## O5PuU [C2/c]
r²SCAN+U results
avg. Bader vol. (U): 14.5 Å^3
avg. Bader vol. (Pu): 16.9 Å^3
avg. Bader vol. (O): 16.2 Å^3

## rhombohedral FOPr
DFT (r2SCAN) results
valence-band hole effective mass within the ab plane: 1.8 m_0

## Ti4WAu3 [P4/mmm]
DFT (r2SCAN) results
D(EF): 0.88 per eV per atom

## Cl7Cu7P12S9 [P63mc]
DFT (r2SCAN) results
effective electron mass in the c direction: 1.0 m_0

## Ag2ZnSnTe4 [I-4]
r²SCAN+rVV10 shifted to the HSE06 gap results
calculated onset energy in excess of the band gap Eg: 0.10 eV
photon energy at which the direct absorption coefficient reaches 10 μm⁻¹: 1.70 eV
direct absorption coefficient at 589 nm: 35 per μm
limiting efficiency of a 0.5-micrometre-thick solar cell based on the direct absorption spectrum: 26.8 %

## SbTiV2 [Ama2]
DFT (r2SCAN) results
max. atomic-sphere spin moment ms: 1.27 μB
energy of the lowest competing magnetic order relative to the lowest altermagnetic order: -24 meV per magnetic atom

## AgTi3 [Pm-3n]
DFT (r2SCAN) results
magnetic moment per atom: 0.00 Bohr magnetons per atom

## C2HfSn2Zr3 [P3m1]
DFT (r2SCAN) results
compression modulus: 139 GPa